Simulation summary

- NaAgGeS$_3$ (P2$_1$): r2SCAN (remark: doubtful: the cell and its end members may not have kept one structure) energy of mixing from Ag2GeS3 and Na2GeS3 in the Cmc21 structure 5.970 meV/atom